Simulation summary

Task: estimate the HSE result for an O vacancy with added F near the interface of amorphous HfO2 on amorphous InGa3Zn2O8 (6.3 Å into the amorphous InGa3Zn2O8 from interface 1) (remark: one site in one model; a nearby site is lower; a lower state of another sort isn't counted; a lower structure may be missing; includes a wider rearrangement of the stack; not checked against measurements).
Answer: fluorine binding energy with respect to interstitial F 5.4 Å into amorphous InGa$_3$Zn$_2$O$_8$ (positive = bound), Fermi level at the valence-band maximum of amorphous InGa$_3$Zn$_2$O$_8$ 3.29 eV and E$_{bind}$ (> 0 if bound) relative to interstitial F 5.4 Å into amorphous InGa$_3$Zn$_2$O$_8$, E$_F$ at mid-gap (a-InGa$_3$Zn$_2$O$_8$) 3.29 eV

Task: estimate the HSE06 + transition-state theory with a kT/h prefactor result for a regular Si-O bond near the interface of SiO$_2$ on Si$_{0.5}$Ge$_{0.5}$(001) strained to Si (0.8 Å into the amorphous SiO2 from interface 1, total charge 0, reaction: Si-O + H2 → Si-H + H-O) (remark: one path at one site in one model; not checked against measurements).
Answer: base-10 logarithm of the zero-point-corrected forward rate in s⁻¹ at 125 °C -26.7, base-10 logarithm of the zero-point-corrected forward rate in s⁻¹ at 400 °C -10.3, base-10 logarithm of the reverse rate constant (s⁻¹) including zero-point energy at 125 °C 5.2 and base-10 logarithm of the reverse rate constant (s⁻¹) including zero-point energy at 400 °C 8.6

Q: What does HSE06-D3(BJ)//r²SCAN+rVV10 give for the ligand transfer O* + Hacnac → O-H* + acnac* (acnac = 4-iminopent-2-en-2-olate), which hands acnac to a top Y atom (originally bonded to 5 O) on clean Y$_2$O$_3$(111), bixbyite (D5_3) structure (1.94 nm² cell) (remark: not checked against measurements)?
A: The E$_{ads}$ before reaction (negative = bound) is -1.92 eV.

Task: estimate the transition-state theory on r²SCAN+rVV10 result for a single S adatom on monolayer 1T-HfS2 (remark: this method missed its lab check on barriers).
Answer: single-path hopping rate in the most favorable direction at 25 °C 750 s⁻¹, single-path hopping rate in the most favorable direction at 100 °C 82000 s⁻¹, single-path hopping rate in the most favorable direction at 250 °C 1.7e+07 s⁻¹ and single-path hopping rate in the most favorable direction at 400 °C 3.4e+08 s⁻¹

Task: estimate the HSE result for the Zr–C complex (Zr$_{\mathrm{Al}}$–C$_{\mathrm{O}}$) in α-Al$_2$O$_3$ (in its lowest form at each charge) (remark: the supercell may bias an open shell's anisotropy; not checked against measurements).
Answer: change in defect formation energy at -1.5% volumetric strain under hydrostatic deformation, charge state 0 380 meV, change in defect formation energy at +1.5% volumetric strain under hydrostatic deformation, charge state 0 -370 meV, E$_{form}$(ε$_{biax}$ = -2%) − E$_{form}$(ε$_{biax}$ = 0), (001) plane, q = 0 870 meV, E$_{form}$(ε$_{biax}$ = +2%) − E$_{form}$(ε$_{biax}$ = 0), (001) plane, q = 0 -828 meV, formation enthalpy change of the defect in charge state 0 with uniaxial loading along [100] to -1% strain, preferred orientation 138 meV and formation enthalpy change of the defect in charge state 0 with uniaxial loading along [100] to +1% strain, preferred orientation -157 meV

Q: What does PBEsol ΔSCF on r²SCAN geometries give for the vacancy–Ag complex (V$_{\mathrm{S}}$–Ag$_{\mathrm{Zn}}$) in cubic ZnS (charge +1, atom: Ag with 3 S at 2.42 Å, part of the defect) (remark: such values missed their lab check, which had only other elements)?
A: The Ag 3d binding energy minus that of silver substituting for zinc in charge state -1 is 1.21 eV.

Q: What does HSE give for the vacancy–Se complex (V$_{\mathrm{In}}$–Se$_{\mathrm{P}}$) in InP (charge -1, spin 1/2, about Cs symmetry, nucleus: P with 3 In at 2.51 to 2.53 Å, 4.02 Å from the atom with the most spin, mean of 2 alike)?
A: The net spin within the atom's Voronoi cell is 0.021 electrons, the s-projected spin magnetization within the atom's PAW sphere is 0.003 electrons and the atomic p spin population ρ$_p$ (PAW sphere) is 0.010 electrons.

Q: What does ωB97X-D3(BJ) give for the product-side complex along the gas-phase abstraction path from Ti(CH$_3$)Cl$_3$ + SiCl$_3$ to Ti(CH$_3$)Cl$_2$ + SiCl$_4$ (doublet)?
A: The S − ΣS(free reactants) at 298 K, 1 bar is -153.7 J/(mol K), the internuclear distance R(Ti–Cl) of the additional bond between the two reactant fragments is 2.54 angstrom, the Ti-Cl MBO (additional reactant–reactant bond) is 0.36, the overall charge on the first reactant's atoms by Hirshfeld (stockholder) partitioning is -0.36 e and the net spin population on the first reactant fragment is 0.96.